Calculated properties

| Formula | Symmetry | Functional | Magnetization M [Bohr magnetons per atom] |
|---|---|---|---|
| CoTi5Se10 | P-1, #2 | r2SCAN | 0.00 |
| AgInSiS4 | I-4 | r2SCAN | 0.00 |